DFT results

[r2SCAN's bands fitted to HSE06's (with spin-orbit coupling)] monoclinic zinc diarsenide: energy gap Eg of the band structure used, at the HSE06+SOC level = 0.91 eV
[r2SCAN's bands fitted to HSE06's (with spin-orbit coupling)] ZnSb2 (P41212), temperature: 900, bands: hse06, carriers: electrons, doping: 19: energy gap Eg of the band structure used, at the HSE06+SOC level = 1.23 eV
[r2SCAN's bands fitted to HSE06's (with spin-orbit coupling)] HgZnSe2 (Pna21), temperature: 600, bands: hse06, carriers: electrons, doping: 19: energy gap Eg of the band structure used, at the HSE06+SOC level = 0.93 eV
[r2SCAN's bands fitted to HSE06's (with spin-orbit coupling)] SnGeSeS (Pmc21, no. 26), temperature: 900, bands: hse06, carriers: holes, doping: 19: energy gap Eg of the band structure used, at the HSE06+SOC level = 1.30 eV
[r2SCAN's bands fitted to HSE06's (with spin-orbit coupling)] Ga6LiSi (Cmce, no. 64), temperature: 900, bands: hse06, carriers: holes, doping: 19: energy gap Eg of the band structure used, at the HSE06+SOC level = 1.26 eV
[r2SCAN's bands fitted to HSE06's (with spin-orbit coupling)] Sc3Cu2AgSe6 (C2/m, no. 12): energy gap Eg of the band structure used, at the HSE06+SOC level = 1.63 eV
[r2SCAN's bands fitted to HSE06's (with spin-orbit coupling)] RaPo (Fm-3m, no. 225), temperature: 600, bands: hse06, carriers: electrons, doping: 19: energy gap Eg of the band structure used, at the HSE06+SOC level = 1.41 eV
[r2SCAN's bands fitted to HSE06's (with spin-orbit coupling)] Ba3GaN3 (P21/c), temperature: 900, bands: hse06, carriers: electrons, doping: 19: energy gap Eg of the band structure used, at the HSE06+SOC level = 2.40 eV
[r2SCAN's bands fitted to HSE06's (with spin-orbit coupling)] NbTlSe3 (P21/c, no. 14), temperature: 600, bands: hse06, carriers: electrons, doping: 19: energy gap Eg of the band structure used, at the HSE06+SOC level = 0.66 eV
[r2SCAN's bands fitted to HSE06's (with spin-orbit coupling)] MgAg2GeTe4 (I-42m, no. 121), temperature: 600, bands: hse06, carriers: electrons, doping: 19: energy gap Eg of the band structure used, at the HSE06+SOC level = 0.57 eV
[r2SCAN's bands fitted to HSE06's (with spin-orbit coupling)] In3TlS3 (Pnnm, no. 58), temperature: 600, bands: hse06, carriers: holes, doping: 19: energy gap Eg of the band structure used, at the HSE06+SOC level = 1.39 eV
[r2SCAN's bands fitted to HSE06's (with spin-orbit coupling)] ordered Sn0.5Ge0.5Te (R3m, no. 160): energy gap Eg of the band structure used, at the HSE06+SOC level = 0.33 eV
[r2SCAN's bands fitted to HSE06's (with spin-orbit coupling)] MgBi2Te4 (R-3m, no. 166): energy gap Eg of the band structure used, at the HSE06+SOC level = 0.24 eV
[r2SCAN's bands fitted to HSE06's (with spin-orbit coupling)] Se8S (C2, no. 5), temperature: 600, bands: hse06, carriers: holes, doping: 19: energy gap Eg of the band structure used, at the HSE06+SOC level = 1.80 eV
[r2SCAN's bands fitted to HSE06's (with spin-orbit coupling)] Sc2Y2Te3Se2S2 (P-1, no. 2), temperature: 600, bands: hse06, carriers: holes, doping: 19: energy gap Eg of the band structure used, at the HSE06+SOC level = 0.59 eV
[r2SCAN's bands fitted to HSE06's (with spin-orbit coupling)] ScGeSbTe4 (Pnma), temperature: 900, bands: hse06, carriers: holes, doping: 19: energy gap Eg of the band structure used, at the HSE06+SOC level = 0.42 eV
[r2SCAN's bands fitted to HSE06's (with spin-orbit coupling)] GaZn2HgCu3SiTe8 (P222, no. 16): energy gap Eg of the band structure used, at the HSE06+SOC level = 0.76 eV
[r2SCAN's bands fitted to HSE06's (with spin-orbit coupling)] BiBa3N (P63/mmc, no. 194): energy gap Eg of the band structure used, at the HSE06+SOC level = 0.99 eV
[r2SCAN's bands fitted to HSE06's (with spin-orbit coupling)] cinnabar mercury telluride (P3121, no. 152), temperature: 600, bands: hse06, carriers: holes, doping: 19: energy gap Eg of the band structure used, at the HSE06+SOC level = 1.19 eV
[r2SCAN's bands fitted to HSE06's (with spin-orbit coupling)] GaInAg2Te2Se2 (Pc, no. 7): energy gap Eg of the band structure used, at the HSE06+SOC level = 1.12 eV
[r2SCAN's bands fitted to HSE06's (with spin-orbit coupling)] Rh5TlS8 (C2/m, no. 12), temperature: 600, bands: hse06, carriers: holes, doping: 19: energy gap Eg of the band structure used, at the HSE06+SOC level = 1.11 eV
[r2SCAN's bands fitted to HSE06's (with spin-orbit coupling)] Ge2Si2IBr (P3m1, no. 156), temperature: 300, bands: hse06, carriers: electrons, doping: 19: energy gap Eg of the band structure used, at the HSE06+SOC level = 1.05 eV
[r2SCAN's bands fitted to HSE06's (with spin-orbit coupling)] Te2Se (C2), temperature: 300, bands: hse06, carriers: holes, doping: 19: energy gap Eg of the band structure used, at the HSE06+SOC level = 0.94 eV
[r2SCAN's bands fitted to HSE06's (with spin-orbit coupling)] Te5S (C2, no. 5), temperature: 600, bands: hse06, carriers: electrons, doping: 19: energy gap Eg of the band structure used, at the HSE06+SOC level = 0.81 eV